crystal  space group  case  method  result
Li₅Sr  P6/mmm  -  DFT-PBEsol  density 1.29 g/cm³; states at Fermi level 0.65 per eV per atom
ThPt₂Si₂  P4/nmm  -  DFT-r2SCAN  net magnetic moment 0.00 μB/atom
Bi₂CdSnO₆  Pc  -  r²SCAN with spin-orbit coupling  spin splitting at the valence edge in r2SCAN 4 meV; Rashba coefficient of the valence edge in r2SCAN 0.05 eV Å; spin splitting at the conduction edge in r2SCAN 245 meV; valley splitting of the valence edge in r2SCAN 0.000 meV
Na₃AsO₂S₂  Cm  gap: G0W0  the Bethe-Salpeter equation (on r²SCAN's bands)  binding energy of the lowest singlet exciton by the Bethe-Salpeter equation 1.670 eV; height of the first bright exciton above the lowest singlet 652 meV; total oscillator strength of the first bright exciton 0.22 per nm³; best-polarised oscillator strength of the first bright exciton 0.7 per nm³; height of the lowest singlet exciton above the lowest triplet 506.1 meV